DFT results

hydroxylated (101) face of α-cristobalite SiO2 with 4.9 OH nm⁻² present as single silanols, band of the symmetric Si-C stretch of CH3 bonded to Si (mixed with the symmetric Si-O stretch of O bonded to two Si; one mode per cell) at the reacting site before the step O-SiMe3* + SiH2Cl2 → O-SiH2Cl* + SiMe3Cl (earlier: SiMe3(NMe2) binds at O-H and loses NMe2 as HNMe2), 1.6 nm² cell by GGA-PBEsol (remark: such values missed their lab check in r2SCAN+rVV10; less sure, as it couples to atoms that were held) → harmonic wavenumber 586 cm-1